LaTi₂MgC in #123 was studied in GGA-PBEsol, where its N(E) within ~0.2 eV of EF equals 1.255 states/eV per atom, its shear modulus (VRH average) equals 47.48 GPa, its E_Hill equals 121.6 GPa, its second-order elastic constant C11 equals 172.2 GPa, its second-order elastic constant C12 equals 82.85 GPa and its second-order elastic constant C13 equals 30.19 GPa. CaZn₂Si₂ in #139 was studied in LDA, where its N(E) within ~0.2 eV of EF equals 0.203 states/eV per atom. A15 Ta₃Au was studied in LDA (VWN), where its N(E) within ~0.2 eV of EF equals 1.491 states/eV per atom. Ir5RhSi4 in C2/m (+3.6% biaxial strain in the (001) plane) was studied in GGA-PBEsol, where its N(E) within ~0.2 eV of EF equals 0.242 states/eV per atom, its strain energy equals 54.33 meV per atom and its mean in-plane stress (negative in compression) equals 16.26 GPa. Within r²SCAN, HfTiSi in #46 is found to have a N(E) within ~0.2 eV of EF of 0.409 states/eV per atom. Cu₂GeTe₃ in #44 (-2% biaxial strain in the (010) plane) was studied in HSE, where its N(E) within ~0.2 eV of EF equals 0.053 states/eV per atom, its strain energy equals 7.091 meV per atom and its mean in-plane stress (negative in compression) equals -2.148 GPa. Within GGA-PBEsol, Co₄CuAgAl₂ in #65 (+4.5% biaxial strain in the (001) plane, other dimensions held) is found to have a N(E) within ~0.2 eV of EF of 1.273 states/eV per atom, a degree of spin polarisation around EF of -75.26 %, a largest single-site spin moment (m_max) of 1.224 Bohr magnetons, a strain energy of 49.08 meV per atom and a mean in-plane stress (negative in compression) of 13.07 GPa. Within GGA-PBEsol, VO₃ in #182 is found to have a N(E) within ~0.2 eV of EF of 0.348 states/eV per atom, a degree of spin polarisation around EF of -96.79 % and a largest single-site spin moment (m_max) of 0.364 Bohr magnetons. Within PBEsol+SOC, PtCdAg₂ in #99 is found to have a N(E) within ~0.2 eV of EF of 0.297 states/eV per atom and a mean Fermi velocity ⟨vF⟩ of 9.519 10⁵ m/s. Ru₃Si₂ in #164 was studied in MS-PBEl, where its N(E) within ~0.2 eV of EF equals 1.013 states/eV per atom. W₂IrRu in #139 (on the lattice of W2IrCo) was studied in GGA-PBEsol, where its N(E) within ~0.2 eV of EF equals 0.707 states/eV per atom and its mean Fermi velocity ⟨vF⟩ equals 6.679 10⁵ m/s. MgIr₄Zn₂Ga in #123 was studied in LDA, where its N(E) within ~0.2 eV of EF equals 0.605 states/eV per atom.